Calculated properties

Q: What does r2SCAN+rVV10 give for an I atom (bonded to 3 Cu of the surface; one of 4 alike) of reacted GeI4 (split into GeI (on Cu) and 3 × I (on Cu)) on bare Cu(111) (coverage 1.14 per nm²) (remark: other products may be lower)?
A: The shortest I–Cu bond length to the surface is 2.64 Å, the d_max(I–Cu) to the surface is 2.67 Å and the height above the topmost non-hydrogen atom of the adsorbate-free surface is 2.2 Å.